formula & space group & system & functional & remark & result \\
\hline
near-interfacial V_O defect with one S atom added, a-SiO$_2$ on a-InGaZnO$_4$, model #2 & - & z = 6.6 Å into amorphous InGaZnO$_4$, with z = 0 at interface 1 & HSE06 & one site in one model & spin-only total magnetic moment of the supercell, charge state +2 0.00 μB; nearest-neighbour distance of the S atom (S–O), q = +2 1.613 Å; intrinsic atomic orbital (IAO) partial charge of S in charge state +2 0.38 e \\
amorphous SiO$_2$ with a methylated surface, used as a model of SiOCH, having 2.8 Si-CH$_3$ and 1.4 OH per square nanometer & - & reaction OH* + PhCOOH → C7H5O2* + H2O (PhCOOH = benzoic acid), surface cell area 1.45 nm², p = 10 Pa & transition-state theory on rev-vdW-DF2//r2SCAN+rVV10 & this method missed its lab check on sticking probabilities; one patch of a glass that a learned potential made; the slab may have a lower form & common logarithm of the net per-site reaction rate in s⁻¹ at 150 °C, competition from other reactions ignored -5.0; common logarithm of the net per-site reaction rate in s⁻¹ at 250 °C, competition from other reactions ignored -4.4; common logarithm of the net per-site reaction rate in s⁻¹ at 350 °C, competition from other reactions ignored -3.9; common logarithm of the net per-site reaction rate in s⁻¹ at 450 °C, competition from other reactions ignored -3.5 \\
one Rh atom on free-standing monolayer h-BN with a single B vacancy, at 2% biaxial tension & - & where it lands & r2SCAN+rVV10 & this method missed its lab check & atom-to-midplane distance of the sheet 1.06 Å \\
B-Nb$_2$O$_5$ & C2/c, monoclinic & Ga at the Nb position, atoms exchanged with reservoirs of the pure elements & rev-vdW-DF2 with HSE06 band edges & not checked against measurements & E$_{form}$ (E$_F$ at midgap) 5.54 eV; lowest-formation-energy charge state at midgap -2 e \\
hydrogen-passivated Si$_{0.5}$Ge$_{0.5}$(100)-(2×1) surface with a single H on every dimer atom & - & reaction Ge-H* + Ge2H6 → Ge-GeH2(GeH3)* + H2, A = 1.22 nm² per cell & rev-vdW-DF2//r2SCAN+rVV10 & r2SCAN+rVV10 missed its lab check on barriers; a lower path may exist; one random arrangement of the alloy & surface reaction barrier starting from the adsorbed state 1.72 eV; TS energy relative to separated reactants 1.38 eV \\
Si(001)-(2×1):H surface (termination intact outside the sites involved) & - & band of the Ge-N stretch of NH2 bonded to Ge (mixed with the wag of NH2 bonded to Ge; the lower in wavenumber of 2 such; one mode per cell) at the reacting site after the step NH3(g) → NH2* + H* (at the two atoms of one dimer (bare Ge and bare Ge)), in-plane cell area of 2.4 nm² & r2SCAN+rVV10 & the product may have lower forms & mean length of the bonds involved in the stretch 1.862 Å; Cartesian force constant of the bonded pair projected onto the bond axis 16.0 eV/Å²; portion of the band attributable to the stated motion 52 % \\
the gas-phase dissociative electron attachment e⁻ + HfCpCl2 → HfCpCl + Cl⁻ & - & - & r2SCAN-D4//ωB97X-D3(BJ) & not checked against measurements; a ground state's spin is unsure & thermochemical reaction threshold ΔE(0 K) 1.80 eV \\
aqueous reaction of H$_3$PO$_4$ with Si(OH)$_3$–NH$_2$ (a molecular model of silicon nitride) to cleave the Si–N linkage & - & associative attack at 1 molar etchant, with 3 more water molecules included explicitly & PBE0-D3(BJ)/SMD//B3LYP-D4 & this method missed its lab check; ωB97M-V's Si-N barriers are far below those from measured etch rates & effective activation Gibbs energy at 25 °C (maximum rise above the lowest preceding minimum, reactants included) 27.2 kJ/mol; log10 of the Eyring rate constant per bond (s⁻¹) at 25 °C and 1 M etchant 8.0 \\
the reaction TiBr4* + AlH3* → AlH3Br* + TiBr3* on Al-terminated γ-TiAl(110) & - & - & rev-vdW-DF2 & this method missed its lab check; a lower path, on which other bonds change too, may exist & activation barrier from reactants adsorbed at infinite separation 1.03 eV \\
gas-phase dissociative electron attachment e⁻ + Al(O)Me → AlMe + O⁻ & - & - & B2GP-PLYP-D3(BJ)//ωB97X-D3(BJ) & not checked against measurements & thermochemical reaction threshold ΔE(0 K) 3.90 eV \\
the gas-phase dissociation AlMeEt → AlMe + C2H5 & - & - & B2GP-PLYP-D3(BJ)//ωB97X-D3(BJ) & not checked against measurements & dissociation energy at 0 K 1.63 eV \\
chlorinated monoclinic HfO2(-111), with 9.2 Cl per nm² & - & reaction Hf(acac)* + 3 Cl* → Hf vacancy + HfCl3(acac)(g) at a top Hf atom (originally bonded to 4 O and 3 Cl), 1.31 nm² cell & rev-vdW-DF2//r2SCAN+rVV10 & not checked against measurements; includes the strain of a crowded layer; may include a rearrangement of the surface & desorption energy of the volatile etch product 1.80 eV \\
amorphous InGaZnO4 with 6.9 OH per nm² & - & reaction O-[C3H9Si]* + MoO2Cl2 → O-MoO2Cl* + [C3H9Si]Cl at a full inhibitor layer of (dimethylamino)trimethylsilane (bound by SiMe3(NMe2) + H* → SiC3H9* + C2H7N; 3.4 per nm²), less one molecule per cell,, 1.16 nm² cell & ωB97M-V//r2SCAN+rVV10 & not checked against measurements; an unconfirmed saddle; one patch of a glass that a learned potential made; other bonds change too; the slab has a lower form & TS energy relative to separated reactants 0.48 eV; surface reaction barrier starting from the adsorbed state 1.87 eV \\
Hf-O bond-breaking step in the wet etch of HfF$_3$-OSi(OH)$_3$ (cluster model of Hf silicate) by aqueous H$_2$O$_2$ (O-O bond retained) & - & with 3 extra explicit water molecules and 1 M etchant, route where the new group first attaches to the metal & r2SCAN-D4/SMD//B3LYP-D4 & this method missed its lab check; includes the metal's uptake of water; the metal may hold too few waters; forms with a further bridge, which can be much lower, were left out & ΔG of the product complex vs. separated reactants (25 °C) -76.7 kJ/mol \\
β-Si3N4(0001) with 6.0 F and 6.0 NH per nm² & - & surface F atom (bonded to Al of the adsorbate; 1.8 Å above the adsorbate-free surface's top heavy atom) beside reacted AlMe2(OiPr) (split into C4H10AlFO (with F from the slab, on F) and CH3 (on Si)), adsorption density 0.67 nm⁻² & r2SCAN ΔSCF on r2SCAN+rVV10 geometries & its lab check passed, but had no case like this; other products may be lower & F 1s XPS peak position on a binding-energy scale zeroed at the adsorbate-free surface's vacuum level and calibrated with one measured line 690.23 eV \\
amorphous ternary oxide containing indium and gallium in a mole ratio of 1 to 1 & - & In atom (neighbours O at 2.09, 2.18, 2.19, 2.21, 2.22 and 2.42 Å; nearest metal Ga at 3.15 Å; 4.11 Å from the defect) at an O vacancy holding one H (charge 0; as H on metal; the missing O was bonded to 2 In and 1 Ga; nearest metals Ga at 1.8 Å, In at 2.3 Å, In at 2.6 Å, In at 3.7 Å and In at 3.7 Å) & HSE06 on r2SCAN geometries & a learned potential made the glass; it may ionize in a larger cell; this form is never the stable one in HSE06 & l = 0 component of the spin population in the atom's PAW augmentation sphere 0.004 electrons; p contribution to the atom's net spin in its projector augmented-wave (PAW) sphere 0.002 electrons; d-orbital spin population in the atom's PAW sphere 0.000 electrons \\